Calculated properties

Formula & Symmetry & Case & Method & Result \\
\hline
La2Cl3I3 & Amm2 & - & PBE+D3(BJ) & static dielectric constant ε$_0$ 11.3 \\
monoclinic Au1 F4 K2 & C2/m, No. 12 & C2/m starting geometry & GGA-PBE & formation energy from the elements -1.89 eV per atom \\